DFT results

- HfSiO4 glass, reaction Si-O + NH3 → Si-NH2 + H-O of one molecule with one Si-O bond, for one 1.6 Å Si–O bond chosen for its low-energy transition state, attacked Si coordinated by 4 O, leaving O by 2 Si, Si–O–Si angle 130°: r2SCAN+rVV10 (remark: a learned potential made the glass; the attacked bond doesn't fully break) zero-point correction to the transition-state energy (relative to the free gas and the empty glass) -0.02 eV, zero-point correction to the reaction energy (from the free gas and the empty glass) 0.10 eV
- a-Si:H supercell of composition H12Si108 (hydrogen atomic fraction 10%), reaction Si-Si + CH3OH → Si-OCH3 + H-Si of one molecule with one Si-Si bond, at one 2.47 Å bond selected for its low-energy transition state, attacked Si coordinated to 4 Si, leaving Si to 4 Si at 102°, 104° and 135° to that bond: r2SCAN+rVV10 (remark: a learned potential made the glass; other bonds change too; some cells of the glass have a lower form; the highest of 3 saddles) zero-point correction to the transition-state energy (relative to the free gas and the empty glass) -0.13 eV
- fluorinated (111) surface of cubic bixbyite In2O3, 3.4 F atoms/nm², ligand transfer F* + SiCl3(CH3) → Cl* + SiFCl2(CH3), which hands Cl to a top In atom (originally bonded to 3 O and 3 F), 1.78 nm^2 surface supercell: r2SCAN+rVV10 zero-point correction to the transition-state energy (relative to the separated reactants) 0.03 eV, zero-point correction to the reaction energy (from the separated reactants to the separated products) 0.02 eV
- hydrogenated silicon-rich silicon nitride (SRN, a-SiN:H, H atomic fraction 13%) represented by Si52N56H16, reaction Si-N + HCl → Si-Cl + H-N of one molecule with one Si-N bond, at one 1.76 Å bond picked for a low product, with the attacked Si bonded to 1 H, 2 N and 1 Si, and the leaving N to 3 Si at angles of 119° and 125° to the bond: r2SCAN+rVV10 (remark: the glass is a bond-switching model; the highest of 2 saddles; leaves out any barrier to the bond's final parting; a higher saddle may lie on the way) zero-point correction to the transition-state energy (relative to the free gas and the empty glass) 0.15 eV
- Al2SiO5 glass, reaction Si-O + H2 → Si-H + H-O of one molecule with one Si-O bond, for a representative 1.64 Å bond between the Si under attack (bound to 4 O) and the leaving-group O (bound to 1 Si and 2 Al, at 128° and 132° to the bond): r2SCAN+rVV10 (remark: a learned potential made the glass; other bonds change too) zero-point correction to the transition-state energy (relative to the free gas and the empty glass) 0.16 eV, zero-point correction to the reaction energy (from the free gas and the empty glass) 0.28 eV